{"compound": "NbOTe", "space_group": "Pmn2₁", "system": "at 10 GPa", "method": "PBE", "electronic DOS in a window of about ±0.2 eV centered on the Fermi energy [states/eV per atom]": 0.571}
{"compound": "PbSi₄C₃Ge₂", "space_group": "R3m", "method": "r²SCAN", "remark": "doubtful: it includes the strain energy of another functional's geometry", "E_f [eV/atom]": 0.14}